Calculated properties

compound; symmetry; case; functional; remark; result
Cs2RbInF6; #225; -1.5% uniaxial deformation along [111]; PBEsol; -; "strain energy E_s 0.288 meV/atom; longitudinal stress in uniaxial tension (+) or compression (−) -0.274 GPa"
Sn3PbGe4Si4; #8; +1% axial strain along [010] at fixed cross-section; GFN1-xTB (tight binding); -; "strain energy E_s 0.832 meV/atom; longitudinal stress in uniaxial tension (+) or compression (−) 0.954 GPa"
TaNbCo6; #123; +2% axial strain along [100] at fixed cross-section; MACE-MPA-0 (machine-learned potential); -; "strain energy E_s 4.976 meV/atom; longitudinal stress in uniaxial tension (+) or compression (−) 6.434 GPa"
NbSiC2; #156; biaxially strained by +1% in the (0001) plane; PET-OMAD-S (machine-learned potential); -; "strain energy E_s 2.591 meV/atom; ⟨σ_∥⟩ (tension positive) 3.364 GPa"
rock salt lead monoselenide; #225; biaxially strained by +1.6% in the (110) plane; GFN1-xTB (tight binding); -; "strain energy E_s 7.030 meV/atom; ⟨σ_∥⟩ (tension positive) 2.618 GPa"
ScIn3O6; R3; -0.8% biaxial strain in the (0001) plane; PBE; -; "strain energy E_s 1.660 meV/atom; ⟨σ_∥⟩ (tension positive) -2.466 GPa"
CuAlO2; Pna21; +3% biaxial strain in the (010) plane, other dimensions held; rigid-ion Morse (force field); doubtful: it relaxed to a cell whose proportions differ from the given one's by over 8%; "strain energy E_s 19.49 meV/atom; ⟨σ_∥⟩ (tension positive) 10.51 GPa"
CaFCl; #129; +1.5% biaxial strain in (001), no Poisson relaxation; optB88-vdW; -; "strain energy E_s 3.400 meV/atom; ⟨σ_∥⟩ (tension positive) 1.994 GPa"